InS (Fm-3m) was studied in GGA-PBE (remark: doubtful: it includes the strain energy of another functional's geometry), where its energy difference ΔE with respect to the Pnnm phase equals 106.8 meV atom⁻¹.